Calculated properties

Mo (space group Im-3m), Hf on Mo's site at the ⟨100⟩ edge dislocation, Burgers vector ⟨100⟩, line along ⟨011⟩, glide plane (011), one defect per 8.9 Å of line by DFT (PBEsol) -> distance from Hf to its nearest atom (at the core) 2.6 Å, Löwdin charge of Hf (at the core) 0.05 e, distance of its best site from the core's centre 1.3 Å, excess Voronoi volume of its best site in the clean core 23.7 %